Computed values

At the r2SCAN+rVV10 level, NaAlZr$_{2}$N$_{4}$(110) surface in Cmcm, No. 63 shows a surface energy σ of 1.66 J m⁻². According to DFT (r2SCAN), LaYCu$_{4}$(311) surface in C2/m, No. 12 has a work function φ of 3.22 eV. According to DFT (r2SCAN), Sc$_{2}$ZrGa in Pnma, No. 62 has a mean atomic volume of 22.4 Å³ per atom. At the DFT (r2SCAN) level, the (111) surface of Mn2Co3Ni in Cmmm shows a work function φ of 4.28 eV. At the hybrid DFT (HSE06) level, MgCdAlSi$_{2}$N$_{5}$ in I-42d, No. 122 shows a computed band gap of 3.93 eV. According to r2SCAN+U, Tl$_{2}$W$_{3}$O$_{12}$ in C2/c, No. 15 has a mass loss as O$_{2}$ in the first decomposition step of 2.0 %. According to hybrid DFT (HSE06), Sr6PbZr(BO3)6 in R-3 has a computed band gap of 5.09 eV. According to r2SCAN+U, Fe12SbO4(PO4)7 in P1 has a mean atomic volume of 11.9 Å³ per atom.